crystal  system  method  remark  result
unsupported (110) nanosheet comprising 3 cationic layers of c-HfO2 (Fm-3m)  bare, held to its symmetry  one-shot HSE06 on r2SCAN+rVV10 orbitals and geometries  not checked against measurements  bulk energy of the parent phase with respect to monoclinic P21/c bulk 238.1 meV per cation
substrate-free ZrO2 film with a thickness of 5 cation layers, cut parallel to the (101) plane of the polar Pca21 crystal  polar axis c, bare, faces named by its polarization as cut  PBEsol on r2SCAN+rVV10 geometries  not checked against measurements  bulk energy of the parent phase with respect to monoclinic P21/c bulk 52.3 meV per cation
substrate-free Hf0.5Zr0.5O2 film with a thickness of 8 cation layers, cut parallel to the (011) plane of the polar Pca21 crystal  polar axis c, Hf and Zr in alternate planes, 1×2 cell, with 3 × (F⁻ added on the positive face and O replaced by F on the negative face) per 75 Å² cell  LDA on r2SCAN+rVV10 geometries  not checked against measurements  bulk energy of the parent phase with respect to monoclinic P21/c bulk 43.3 meV per cation; vacuum level difference between the polar faces (positive minus negative) -0.03 eV